With HISS, we obtain for Cu$_{2}$MgGeTe$_{4}$ (I$\bar{4}$2m) a calculated energy band gap of 1.33 eV.
With r2SCAN, we obtain for AlTa (P$\bar{6}$m2) a unit cell dimension a of 2.919 Å, a unit cell dimension c of 4.618 Å, a density ρ of 10.13 g/cc and a mean nearest-neighbour (NN) spacing of 2.859 Å.